hexagonal lanthana, Hᵢ–Zr_La center, charge 0, on the O site with 4 La at 2.37 to 2.45 Å, atom: O with 1 Zr at 2.20 Å and 5 La at 2.62 to 3.24 Å, 2.2 Å from the defect by r²SCAN => ground-state q_Bader(O) -1.42 e, Δq_Bader(O) relative to the pristine bulk 0.02 e
a-In–Ga–Zn–O with cation ratio In:Ga:Zn = 2:1:1, O atom (of a hydroxyl; neighbours Zn at 2.06 Å (which has 4 O), In at 2.23 Å (5 O), In at 2.42 Å (6 O); H at 0.978 Å; 0.98 Å from the defect) at interstitial H (charge +1; as a hydroxyl; nearest metals Zn at 2.5 Å, In at 2.7 Å, In at 2.8 Å, In at 3.2 Å and In at 3.2 Å), spectral broadening 1 eV, measured ZnO peak used as the energy calibration standard by r²SCAN with a full core hole (remark: not checked against measurements; a learned potential made the glass) => oxygen K-edge photoabsorption cross section at peak 1 of 2 1.47 Mb, maximum cross-section σ_max of O K-edge absorption peak 2 of 2 0.40 Mb
gas-phase ligand exchange NbH3Cp2 + Zn(C2H5)2 → NbH2(C2H5)Cp2 + ZnH(C2H5) by transition-state theory with Eckart tunneling on r²SCAN-D4//ωB97X-D3(BJ) (remark: not checked against measurements) => log10 rate constant (cm3 molecule-1 s-1, 100 °C, high-P limit) -31.8, log10 rate constant (cm3 molecule-1 s-1, 200 °C, high-P limit) -28.3, log10 rate constant (cm3 molecule-1 s-1, 300 °C, high-P limit) -26.1, log10 rate constant (cm3 molecule-1 s-1, 400 °C, high-P limit) -24.4
corundum (aluminum oxide), point defect Nᵢ, total magnetic moment 0 μB for q = +3 and 1 μB for q = +2 by HISS + one-dimensional multiphonon theory with HSE06 coupling (remark: the same atoms are lower as another defect; the carrier changes its orbital on the way; the repulsion is overstated; depends on where the coupling is taken; such values missed their lab check badly, and real capture can be far faster) => hole trapping cross-section at 300 K, direct multiphonon mechanism, trap charge +2 before capture 1.1e-22 cm²